* orthorhombic potassium platinum antimonide (K<sub>2</sub>PtSb<sub>2</sub>) [Cmcm], (100) face, 6.9 Å slab: r2SCAN meta-GGA ionization potential (IP) 2.7 eV